Formula, Space group, Functional, Orientation-averaged shear modulus G [GPa], E (polycrystalline average) [GPa], Orientation-averaged Poisson's ratio, C11 [GPa], C12 [GPa], C13 [GPa], measured
AuIn2, Fm-3m, MS2, 24.5, 66.5, 0.356, 104, 62.9, 62.9, -
C15 Cu2Mg, -, RPBE, 35.5, 93.3, 0.314, 120, 65.3, 65.3, "shear modulus 36 GPa (Voigt average from measured stiffnesses), C11 123 GPa, C12 71.7 GPa"